Calculated properties

Al2LaBaGe (space group Cmcm) by DFT-r2SCAN -> heat of formation -0.61 eV per atom
Ni2CuLi3O6 (space group C2/m) by r2SCAN+U -> heat of formation -1.43 eV per atom
NbFr2AtBr5 (space group I4mm) by r2SCAN+rVV10 -> heat of formation -1.45 eV per atom
ordered Na1.5Li0.5NpTe3 (space group C2/m) by r2SCAN+rVV10 -> heat of formation -1.15 eV per atom
Pd6GeAs2 (space group P-62m) by DFT-r2SCAN -> heat of formation -0.44 eV per atom
Na3Sr3TcO8 (space group R-3m) by DFT-r2SCAN -> heat of formation -2.19 eV per atom
BiTbRb2Se4 (space group P2/m) by r2SCAN+rVV10 -> heat of formation -1.48 eV per atom
Cd4O3F (space group Pmn21) by DFT-r2SCAN -> heat of formation -1.29 eV per atom